Y3Mg2RuIr2Zn [#38]
functional: r²SCAN
electron occupation of the 4d subshell per yttrium atom: 2.1
occupied Y 4d band center relative to the Fermi level: -2.53 eV
electron occupation of the 4d subshell per ruthenium atom: 8.1
occupied Ru 4d band center relative to the Fermi level: -1.57 eV
electron occupation of the 5d subshell per iridium atom: 8.4
occupied Ir 5d band center relative to the Fermi level: -2.38 eV

intermetallic YRh4Sn [#216], 119Sn Mössbauer spectrum
functional: r²SCAN
isomer shift (IS) at the Sn site relative to CaSnO3 or SnO2: 1.91 mm/s
nuclear quadrupole splitting of Sn: 0.00 mm/s